Computed values

formula & symmetry & system & method & result \\
\hline
HfTaSi$_{2}$ & R$\bar{3}$m, no. 166 & (11$\bar{2}$0)-oriented surface, 7.3 Å film & DFT-PBEsol & average nearest-neighbor distance ⟨d$_{NN}$⟩ 2.526 angstrom; z$_{max}$ − z$_{min}$ of the slab's atomic positions 6.072 angstrom; minimum distance between any two atoms 2.430 angstrom \\
NiAl$_{5}$ & P2/m, no. 10 & (001)-oriented surface, 6.6 Å film & DFT-r2SCAN & average nearest-neighbor distance ⟨d$_{NN}$⟩ 2.648 angstrom; z$_{max}$ − z$_{min}$ of the slab's atomic positions 4.595 angstrom; minimum distance between any two atoms 2.589 angstrom \\
ZrSiO$_{4}$ & - & (110) surface slab, about 9 Å thick, with S for the outermost O & DFT-PBEsol & average nearest-neighbor distance ⟨d$_{NN}$⟩ 1.801 angstrom; thickness t measured between outermost atomic centres 10.10 angstrom; nearest-neighbour separation between a substitutional atom and the host film 2.092 angstrom \\
InGaS$_{3}$ & R3c, no. 161 & (11$\bar{2}$0)-oriented surface, 9.5 Å film & DFT-r2SCAN & average nearest-neighbor distance ⟨d$_{NN}$⟩ 2.315 angstrom; z$_{max}$ − z$_{min}$ of the slab's atomic positions 9.382 angstrom; minimum distance between any two atoms 2.208 angstrom \\
InGaSSe & R3m, no. 160 & isolated sheet, 1 layer & PBE+D3(BJ) & average nearest-neighbor distance ⟨d$_{NN}$⟩ 2.512 angstrom; thickness t measured between outermost atomic centres 5.054 angstrom; cell length a 3.797 angstrom \\
B2 RuTi & Pm-3m & (110) surface, 8.7 Å film & DFT-PBE & average nearest-neighbor distance ⟨d$_{NN}$⟩ 2.600 angstrom; z$_{max}$ − z$_{min}$ of the slab's atomic positions 6.524 angstrom; minimum distance between any two atoms 2.537 angstrom \\
Ag & Fm-3m & (110) surface, 13.2 Å film & DFT-PBE & average nearest-neighbor distance ⟨d$_{NN}$⟩ 2.883 angstrom; z$_{max}$ − z$_{min}$ of the slab's atomic positions 11.55 angstrom; minimum distance between any two atoms 2.857 angstrom \\
FeCoB2 & Pmc21 & (010) surface, 7.9 Å film & DFT-PBE & average nearest-neighbor distance ⟨d$_{NN}$⟩ 1.907 angstrom; z$_{max}$ − z$_{min}$ of the slab's atomic positions 6.810 angstrom; minimum distance between any two atoms 1.676 angstrom \\